Simulation summary

## Ta5VMo4 in P4/mmm, (110) surface, 9.0 Å film
DFT (PBEsol) results
surface energy σ: 2.9 J/m2